zinc blende gallium arsenide (F-43m), point defect Na_Ga, charge -1, spin 1/2, about C3v symmetry, nucleus: Na with 4 As at 2.65 to 2.68 Å, part of the defect, 2.68 Å from the atom with the most spin by DD-PBE0 on HSE06 geometries -> C_Q(²³Na) 0.79 MHz, Voronoi atomic spin population ρ 0.060 electrons